At the r²SCAN+U, with Nd³⁺ and U = 5 eV level, Nd2LuGa5O12 [I41/acd] (U: 5, valence: 3, element: Nd) shows a band gap calculated using r²SCAN+U with explicit 4f electrons of 3.89 eV.